Task: estimate the r²SCAN+U result for CaV2O6 in C2/m.
Answer: shear modulus 29 GPa and Young's modulus 69 GPa

Task: estimate the DFT-r2SCAN result for GdWO4Cl in C2/m.
Answer: density 5.83 g/cm³, energy above competing phases -17 meV/atom and cohesive energy 6.33 eV/atom

Task: estimate the DFT-r2SCAN result for Ba24Ge7O36(NO4) in I-4m2.
Answer: formation energy -2.60 eV/atom

Q: What does G0W0 with the Wannier-Mott model (from r²SCAN) give for hexagonal gallium monosulfide (remark: estimated for the indirect exciton, with the direct one at 3.00 eV, and with the binding by the Wannier-Mott model)?
A: The calculated optical gap by G0W0 and the Bethe-Salpeter equation is 2.75 eV.
In experiments on it, the band gap is 2.5 eV.

Task: estimate the DFT-r2SCAN result for interstitial N in FeIr2 in Immm.
Answer: binding energy of one added N atom -1.89 eV, volume that one added N atom takes up 9.4 Å³ and change of the cell's net moment with one N atom added 0.98 μB

Q: What does DFT-r2SCAN give for Rh2FeSr4O9 in P321, No. 150?
A: The volume is 13.4 Å³/atom.

Task: estimate the DFT-r2SCAN result for a (102)-oriented surface of Ni2BaGe2 in I4/mmm, No. 139 (spin polarisation off).
Answer: surface energy 0.87 J/m2

Q: What does r²SCAN, from the Fermi surface give for RhHf in Pm-3m, No. 221?
A: The mean plasma frequency is 7.14 eV.

Task: estimate the r²SCAN+rVV10 result for a (110)-oriented surface of indium monoantimonide-I.
Answer: semilocal ionisation energy 4.65 eV and semilocal electron affinity 4.32 eV
In experiments on it, the ionisation energy is 4.77 eV (single crystal, (110) face, photoelectric threshold) and the electron affinity is 4.59 eV (single crystal, (110) face, photoelectric threshold minus gap).

Q: What does evGW0 give for TiCd8Sn4Ge3P16 in I-4?
A: The calculated band gap is 1.83 eV.

Q: What does a learned potential, on slabs that it relaxed and DFT didn't give for Al4Ta2C5 in R-3m, No. 166?
A: The mean surface energy of the equilibrium shape, from slabs that a learned potential relaxed and DFT didn't is 1.65 J/m², the share of the equilibrium shape on its main form of face, from slabs that a learned potential relaxed and DFT didn't is 60 %, the flatness of the equilibrium shape, from slabs that a learned potential relaxed and DFT didn't is 1.5, the elongation of the equilibrium shape, from slabs that a learned potential relaxed and DFT didn't is 1 and the sphericity of the equilibrium shape, from slabs that a learned potential relaxed and DFT didn't is 0.82.

Task: estimate the DFT-r2SCAN result for a (010)-oriented surface of Cu3Sc2 in Cmcm, No. 63.
Answer: adsorption energy of OH by r2SCAN -2.44 eV, adsorption energy of Cl by r2SCAN -2.81 eV and adsorption energy of Cl less that of OH by r2SCAN -0.363 eV

Task: estimate the r²SCAN+rVV10 result for BeY2C2 in I4/mmm, No. 139.
Answer: volume 15.3 Å³/atom

Task: estimate the r²SCAN+rVV10 result for VSn3Ag8Te4S8 in Fmm2, No. 42.
Answer: largest atomic moment 1.00 μB, magnetisation 0.00 T and lead of parallel spins over the best other order -10 meV per magnetic atom

Q: What does HSE06+D3 give for SnBeAg2Te4 in I-42m, No. 121?
A: The calculated least direct gap is 0.40 eV, the calculated band gap with spin-orbit coupling is 0.14 eV, the density is 6.19 g/cm³ and the energy above competing phases is 82 meV/atom.

Q: What does DFT-r2SCAN give for NaKGeO3 in Pna21, No. 33?
A: The bulk modulus is 50 GPa.

Task: estimate the r²SCAN+rVV10 result for La3Mg7In4 in C2/m.
Answer: volume 26.1 Å³/atom

Task: estimate the DFT-r2SCAN result for Sr5NiNb36O96 in Pm (remark: the magnetic order is undecided).
Answer: largest atomic moment 1.57 μB and magnetisation 0.01 T

Q: What does HSE06+D3 give for Ga2Mg2S5 in P-3m1, No. 164?
A: The calculated least direct gap is 2.54 eV, the calculated band gap with spin-orbit coupling is 2.51 eV, the density is 3.34 g/cm³ and the energy above competing phases is 7 meV/atom.

Task: estimate the r²SCANh result for Zn3LaAs3 in Pnma, No. 62.
Answer: calculated least direct gap 0.81 eV, calculated band gap with spin-orbit coupling 0.60 eV, density 6.22 g/cm³ and energy above competing phases -31 meV/atom

Task: estimate the DFT-r2SCAN result for a (102)-oriented surface of PtNi3Ge4 in P21/m, No. 11 (spin polarisation off).
Answer: work function 4.96 eV

Q: What does DFT-r2SCAN give for a neutral Ga vacancy in Sr2Pt3Ga5 in Ibam?
A: The change of the net moment by a vacancy is 0.00 μB.

Q: What does DFT (LDA) give for the (112) surface of W5Si3 in I4/mcm?
A: The work function is 4.82 eV.

Q: What does DFT-r2SCAN give for neutral V_Mg in orthorhombic magnesium germanium nitride in Pna21, No. 33 (Mg-rich)?
A: The formation energy is 6.96 eV.

Task: estimate the DFT-r2SCAN result for Co4ThPr in R3m, No. 160 (elements: metals).
Answer: energy of the cheapest swap of two unlike atoms -0.17 eV

Task: estimate the DFT-r2SCAN result for Zn2GeTe4 in I-42m.
Answer: bulk modulus 32 GPa

Task: estimate the r²SCAN+rVV10 result for SnGeO4 in Cmmm, No. 65.
Answer: volume 10.6 Å³/atom

Q: What does DFT-r2SCAN give for a neutral Zn vacancy in Sr2PdZn in R3m (Zn-rich)?
A: The formation energy is 0.90 eV.

Q: What does DFT-HSE06 give for Be2MgS3 in Cc, No. 9 (carriers: electrons)?
A: The electron mass in HSE06, in the lightest direction is 0.34 mₑ, the electron mass in HSE06, in the heaviest direction is 0.55 mₑ, the assured density-of-states mass of the electrons in HSE06 is 0.40 mₑ, the complexity factor of the electrons in HSE06 is 1, the assured complexity factor of the electrons in HSE06 is 1 and the least vertical distance from the electrons' band to the next, near its edge, in HSE06 is 1.94 eV.

Q: What does DFT-r2SCAN give for Hf7Ta(P2O7)8 in P1?
A: The volume is 14.7 Å³/atom.

Q: What does RPBE give for Sn2CuSb3 in Cc, No. 9 (remark: relaxed again to a volume 9% larger than its try's)?
A: The adsorption energy of CO by RPBE is -0.50 eV and the adsorption energy of O less that of CO by RPBE is 1.00 eV.

Q: What does DFT-HSE06 give for CsPrZnTe3 in Cmcm (remark: 4f levels left out)?
A: The calculated least direct gap is 2.10 eV and the calculated band gap with spin-orbit coupling is 1.87 eV.
As measured, CsPrZnTe3 (Cmcm) has a band gap of 2.12 eV (orthorhombic, approximate).